Simulation summary

scalar-relativistic r²SCAN run on two-atom system of uncharged He and Zr in free space, lowest electronic state found, positive when Zr carries the partial positive charge finished: electric dipole moment at an internuclear distance of 0.07 Å = 0.40 D, electric dipole moment at an internuclear distance of 0.1 Å = 0.19 D, electric dipole moment at an internuclear distance of 0.125 Å = 0.10 D, electric dipole moment at an internuclear distance of 0.15 Å = 0.12 D, electric dipole moment at an internuclear distance of 0.2 Å = 0.14 D, electric dipole moment at an internuclear distance of 0.25 Å = 0.20 D